Computed values

Y3Pd12Ag (P4/mmm, #123), neutral silver-on-yttrium antisite defect (site 2 of 2), 32 atoms/cell / r²SCAN+rVV10 / electronic density of states near the Fermi level (within about 0.4 eV) 0.681 states/eV per atom